Computed values

[r²SCAN with spin–orbit coupling] YAuGe [No. 186], electron carriers (remark: The undoped crystal's own electrons and holes change the coefficient by 10 μV/K or more up to 10²¹ per cm³ at 300 K, up to 10²¹ at 600 K and up to 10²¹ at 900 K, and the second set's often at heavier doping and lower temperature too. Those values hang on the overlap, and on giving electrons and holes the same relaxation time. r2SCAN can close a real gap. HSE06 gives these bands no gap): Seebeck coefficient α for a doping density of 1e+18/cm³ at 300 K = -29 uV/K, Seebeck coefficient α for a doping density of 1e+19/cm³ at 300 K = -30 uV/K, Seebeck coefficient α for a doping density of 1e+20/cm³ at 300 K = -41 uV/K, Seebeck coefficient α for a doping density of 1e+21/cm³ at 300 K = -65 uV/K
[DFT-r2SCAN] HfSnO4 [I41md]: E_f = -2.79 eV per atom
[DFT-r2SCAN] YNbO4 [P2/c]: r.m.s. amplitude of vibration of oxygen parallel to the a axis at 298 K = 0.076 Å, rms vibrational amplitude of O in the b direction at 298 K = 0.078 Å, rms vibrational amplitude of oxygen in the c direction at 298 K = 0.079 Å
[r²SCAN with spin–orbit coupling] Ba5Bi2O2 [No. 123], hole transport (remark: The undoped crystal's own electrons and holes change the coefficient by 10 μV/K or more up to 10¹⁸ per cm³ at 300 K, up to 10¹⁹ at 600 K and up to 10¹⁹ at 900 K, and the second set's often at heavier doping and lower temperature too. Those values hang on the gap, and on giving electrons and holes the same relaxation time. r2SCAN usually makes a gap too narrow. HSE06 gives these bands a gap of 0.16 eV): Seebeck coefficient α for a doping density of 1e+18/cm³ at 300 K = 82 uV/K, Seebeck coefficient α for a doping density of 1e+19/cm³ at 300 K = 105 uV/K, Seebeck coefficient α for a doping density of 1e+20/cm³ at 300 K = 51 uV/K